Crystal, Symmetry, System, Method, Remark, Result
Hf5Te4, "I4/m, no. 87", "Ca-for-Hf substitution (CaHf) (13-fold site), 1 in every 15 substituted", r2SCAN+rVV10, doubtful: it includes the strain energy of another functional's geometry, substitution energy E_sub 0.02 eV
Hf3Sn2Se5Te5, P1, "neutral Se vacancy (site 5 of 5), 30-atom cell, from the pure elements", optB88-vdW, doubtful: it includes the strain energy of another functional's geometry, E_form 3.20 eV
CaCo2Si2N, I4/mmm, "B substituting for N, 1 in 5", r²SCAN, -, length of lattice vector a 3.728 angstrom; c-axis lattice parameter 11.85 angstrom; mean dopant–neighbour distance over the 2 closest atoms 1.862 angstrom; per-atom volume change ΔV/V_0 1.694 %
Mg2InPN4, "Pmn2_1, no. 31", "Hg-for-In substitution (HgIn), 1 in every 8 substituted", TM, -, total spin magnetic moment of the cell 1 Bohr magnetons; maximum local spin moment 0.297 Bohr magnetons
Cu2HgGeSe2Te2, Fmm2, "neutral Se-on-Ge antisite, 32-atom cell", HSE12s, -, average DOS within approximately ±0.4 eV of the Fermi level 0.100 states/eV per atom
CoNiInSb(100), "P2_1, no. 4", 19.4 Å thick layer, PBEsol, -, average DOS within approximately ±0.2 eV of the Fermi level 0.664 states/eV per atom
SrIrSi, "P4/nmm, no. 129", "neutral Si antisite on the Ir site (SiIr), supercell size: 24 atoms, reference: pure elements", BEEF-vdW, -, E_form 2.39 eV
MnCoGe(10-10), "P-62m, no. 189", 5.3 Å thick layer, HSE06, -, workfunction 4.34 eV
Pd5AgSi, P4/mmm, "Pb substituting for Ag, 1 in 4", PET-MAD-S 1.6 (machine-learned potential), -, substitution energy E_sub -1.24 eV
GeAsSe, "C2/m, no. 12", -, optB86b-vdW, doubtful: it includes the strain energy of another functional's geometry, E_form -0.08 eV/atom
ordered In0.2Ga0.8P0.4As0.6(100), "I-4m2, no. 119", 4.0 Å thick layer, HISS, -, calculated energy gap 2.46 eV
Zr10Ga3Bi3, "P-62m, no. 189", "neutral missing Zr atom (VZr) (next to 2 Bi, 3 Ga and 10 Zr), supercell size: 32 atoms, reference: pure elements", HSE06, doubtful: it includes the strain energy of another functional's geometry, E_form 3.33 eV